| Crystal | Symmetry | System | Theory | Remark | Result |
|---|---|---|---|---|---|
| amorphous 5:1:6 indium-gallium-zinc oxide | - | O atom (bonded to 3 In; to 4 In without the defect; 2.70 Å from the defect) at an O vacancy (charge +2; the missing O was bonded to 4 In; nearest metals In at 1.8 Å, In at 2.2 Å, In at 2.2 Å, In at 2.8 Å and In at 3.6 Å) | r2SCAN | such values missed their lab check; a learned potential made the glass; includes a lasting rearrangement of the glass | ¹⁷O quadrupolar coupling constant C_Q 4.66 MHz; asymmetry η_Q of the quadrupole coupling tensor 0.46 |
| bare Ru(0001) | - | reaction Hf(NMe2)4 → Hf(NMe2)4* (between the inhibitors; Hf(NMe2)4 = tetrakis(dimethylamido)hafnium) at a full inhibitor layer of 1,2,4-triazole (bound by triazole → C2H3N3*; 3.8 per nm²), less one molecule per cell,, 1.57 nm² cell | rev-vdW-DF2//r2SCAN+rVV10 | not checked against measurements; the inhibitors move aside, over an unknown barrier | reaction energy before product desorption, relative to the separated reactants -1.35 eV |
| AlH2Br adsorbed on W(110) | - | - | r2SCAN+rVV10//rev-vdW-DF2 | the same calculation in rev-vdW-DF2 missed its lab check; some starts fell apart, so it may be short-lived | adsorption energy ΔE_ads (exothermic negative) -3.89 eV; reaction energy of formation from solid aluminum, gaseous HBr and gaseous H2 -3.99 eV |
| initially bare amorphous-phase HfO2 with 10.0 × 10¹⁴ S atoms/cm² incorporated in place of O | - | surface area of 1.20 nm² per cell | r2SCAN+rVV10 | a rebuilt layer, which a real surface needn't reach; one patch of a glass that a learned potential made; the slab may be too thin | vacuum-referenced VBM of the slab's upper half -6.76 eV; LUMO level of the upper half of the slab relative to vacuum -4.61 eV |
| amorphous InGaZnO4 generated with a cooling rate of 270 K/ps | - | O atom (bonded to 1 In and 2 Ga; 3.67 Å from the defect) at an O vacancy (charge 0; the missing O was bonded to 1 Ga and 2 Zn; nearest metals Ga at 1.5 Å, Zn at 1.7 Å, Zn at 1.9 Å, Ga at 2.7 Å and Ga at 2.7 Å) | HSE06 on r2SCAN geometries | such values missed their lab check; a learned potential made the glass; includes a lasting rearrangement of the glass | ¹⁷O quadrupolar coupling constant C_Q 5.82 MHz |
| HF-mediated Al–O bond scission in [Al(OH)3–OSi(OH)3]⁻ (Al silicate cluster model) in water | - | explicit solvation by 3 further H2O, 1 mol dm⁻³ etchant, mechanism in which the metal first coordinates the new ligand | LC-ωPBE-D3(BJ)/SMD//B3LYP-D4 | this method missed its lab check; the change with temperature is unreliable; the metal has fewer neighbors than in many solids, so may react far more easily than its film; the metal may hold too few waters; ωB97M-V's barriers on metals are below measured ones; forms with a further bridge, which can be much lower, were left out | lg(k/s⁻¹) per bond from Eyring theory at 80 °C and c(etchant) = 1 mol/L 3.0 |
| wurtzite ZnO | P63mc | Ga on Zn's site, in the growth that favours it most, with chemical potentials relative to the elements of -0.48 eV for Ga and 0 eV for Zn | r2SCAN with HSE06 band edges | not checked against measurements | E_f(q = +1, E_F = E_VBM) -2.59 eV; defect formation enthalpy with the Fermi energy at midgap -1.32 eV |
| Σ99(771)[1-10] symmetric tilt CSL boundary in face-centred cubic Cu | - | - | PBEsol | not checked against measurements | work of separation per unit area 3.13 J m⁻² |
| amorphous Al2O3 surface with an OH density of 7.2 nm⁻² | - | reaction O-H* + Ru(tmm)(CO)3 → O-Ru(CO)3(tmm·H)* (Ru(tmm)(CO)3 = tricarbonyl(trimethylenemethane)ruthenium) at a full inhibitor layer of ethanol (bound by EtOH + OH* → C2H5O* + H2O; 5.4 per nm²), less one molecule per cell,, A = 1.11 nm² per cell | HSE06-D3(BJ)//r2SCAN+rVV10 | not checked against measurements; one patch of a glass that a learned potential made; the slab has a lower form | energy of the transition state with respect to the separated reactants 2.40 eV; transition-state energy relative to the adsorbed state 3.15 eV; change in transition-state energy due to the inhibitor (inhibited − uninhibited, most favorable site on each) 1.74 eV; reaction energy before product desorption, relative to the separated reactants 1.77 eV |
| CH3CHCHCH adsorbed on Si-terminated PtSi(011) (axes b < a < c) | - | - | optB88-vdW//rev-vdW-DF2 | the same calculation in rev-vdW-DF2 missed its lab check | formation energy with CH4(g) and H2(g) as reference states 2.51 eV |
| amorphous TiO2 with 4.1 OH per nm² | - | reaction MoO2(acac)2 → MoO2(acac)* + acac* (MoO2(acac)2 = bis(acetylacetonato)dioxomolybdenum), 1.46 nm² cell | r2SCAN+rVV10 | an unconfirmed saddle; one patch of a glass that a learned potential made | transition-state Bader charge of the reacting Ti atom 2.38 e; transition-state Bader charge of the reacting Mo atom 2.77 e |
| hexagonal titanium | P63/mmc | V solute atom at an Ti lattice site near the I2 SF on (0001) | r2SCAN | an electronic state is unsure; this method probably overstates the magnetism | magnetic moment of V at the site nearest the fault plane 1.84 Bohr magnetons; μ(V) far from the fault 1.76 Bohr magnetons |
| AlH3(N(CH3)3)(ads) → AlH2(N(CH3)3)(ads) + H(ads) on Ir(111) | - | - | harmonic transition-state theory on optB88-vdW//rev-vdW-DF2 | the same calculation in rev-vdW-DF2 missed its lab check on barriers; it probably has a faster way to split | log10 of the forward rate coefficient in s⁻¹ at 200 °C 12.2; log10 of the forward rate coefficient in s⁻¹ at 300 °C 12.4; log10 of the forward rate coefficient in s⁻¹ at 400 °C 12.5; log10 of the backward rate constant in site⁻¹ s⁻¹ at 300 °C and unit coverages 11.3; log10 of the reactive uptake coefficient per gas-surface collision at T = 300 °C 0.0 |
| the gas-phase reaction ZnMe2(NH3) → ZnMe2 + NH3 | - | - | PBE0-D3(BJ) | - | R(Zn-N_LG) in the reactant, LG = leaving group 2.375 angstrom; Σ(Wiberg-Mayer bond orders) to the leaving ligand 0.10; relaxed force constant (1/compliance constant) of the scissile bond 23 N/m; Bader charge of the leaving ligand in the reactant 0.06 e; ΔE_elec for dissociation into unrelaxed fragments 42 kJ/mol |
| hexagonal silicon | P63/mmc | (0001) extrinsic stacking fault | r2SCAN | not checked against measurements | fault energy per unit area -107 mJ/m²; unrelaxed fault energy -101 mJ/m² |
| Si(nPr)Cl3 adsorbed on bare Mo(110) | - | coverage 0.89 per nm², reacted: split into SiC3H7 (on Mo) and 3 × Cl (on Mo), 3 Si-Cl bonds opened | rev-vdW-DF2 | the same calculation in r2SCAN+rVV10 missed its lab check; other products may be lower | reaction energy for chemisorption from the gas, with reaction at the surface (negative = exothermic) -5.46 eV |